DFT results

a free-standing (011) film of 7 cation layers cut from polar orthorhombic (Pca21) HfO2 (polar axis c, bare) was studied in r2SCAN on r2SCAN+rVV10 geometries (remark: not checked against measurements), where its bulk energy difference ΔE, parent phase minus monoclinic (P21/c) phase equals 61.7 meV per cation. a free-standing ZrO2 slab (parent phase: tetragonal P42/nmc, orientation: (101), cation layers: 3) (each surface loses 4 O per 45 Å² cell and gains 2 F per O lost, hkl referred to a 3.6 × 3.6 × 5.2 Å cell) was studied in r2SCAN+rVV10 (remark: not checked against measurements), where its bulk energy difference ΔE, parent phase minus monoclinic (P21/c) phase equals 60.9 meV per cation. Within HSE06 on r2SCAN+rVV10 geometries, a free-standing (110) film of 6 cation layers cut from tetragonal (P42/nmc) Hf0.5Zr0.5O2 (indexed on a 3.6 × 3.6 × 5.2 Å cell, Hf and Zr in alternate planes, with 2 HF taken up on each face per 26 Å² cell) (remark: not checked against measurements) is found to have a bulk energy difference ΔE, parent phase minus monoclinic (P21/c) phase of 124.8 meV per cation.